{"compound": "α-cristobalite SiO2(101) surface with 2.4 trimethylsiloxy and 2.4 OH groups per nm²", "system": "gain peak (mostly the symmetric C-H stretch of CH3 bonded to Si) in the infrared difference spectrum (after less before, reacting groups only, field normal to the surface, 20 cm-1 line width) of the step O-H* + SiMe3(NMe2) → O-SiMe3* + HNMe2, cell area 1.6 nm²", "method": "r²SCAN+rVV10", "remark": "not checked against measurements; one of several forms of this termination; the product may have lower forms", "infrared intensity gained (per cell, as that of one line of the same height) [km/mol]": 5.0}